First-principles data

p(2×2) asymmetric-dimer reconstruction of clean Si(100), surface Si atom (bonded to 3 Si, and to O of the adsorbate; 0.4 Å below the adsorbate-free surface's top heavy atom) beside intact adsorbed Cr(CO)6, coverage 0.85 per nm² by r2SCAN ΔSCF on r2SCAN+rVV10 geometries (remark: its lab check passed, but had no case like this; less sure, as electrons probably drifted into a level that the hole pulls down) → E_B(Si 2p3/2) (adsorbate-free surface E_vac = 0, calibrated to one experimental line) 105.31 eV, E_B(Si 2p3/2) − E_B(substrate Si 2p3/2) 1.07 eV, final-state component of the Si 2p3/2 CLS (referenced to the substrate line) 0.07 eV